Simulation summary

Calculations on a neutral Cu interstitial in In3GaTe2Se2 (Pm) (32-atom cell, from the pure elements) with GAM (remark: doubtful: it includes the strain energy of another functional's geometry) yield a formation energy of 1.51 eV.